Calculated properties

| Formula | Symmetry | Case | Functional | Average outward displacement of the defect's nearest neighbors [Å] | Maximum displacement of a host atom from its unrelaxed position [Å] |
|---|---|---|---|---|---|
| HfFe₂B₂ | I4/mmm | point defect V_Fe⁰, supercell size: 40 atoms | DFT (r2SCAN) | -0.024 | 0.106 |
| Ru₂Rh₃CoAl₆ | I4/mmm | point defect Ru_Al⁰ (next to 4 Rh and 4 Ru), supercell size: 24 atoms | DFT (r2SCAN) | 0.020 | 0.063 |
| La₂ScPt₃Si₄ | P4̄m2 | point defect Pt_Si⁰ (site 2 of 3), supercell size: 30 atoms | DFT (r2SCAN) | 0.200 | 0.202 |
| HfNbMnCo | F-43m | neutral Mn-on-Co antisite, 32-atom cell | DFT (PBEsol) | -0.011 | 0.030 |